Calculated properties

Within hybrid DFT (HSE06), TaVP2O10 in P4mm (at 2 GPa) is found to have a computed electronic band gap of 2.9 eV.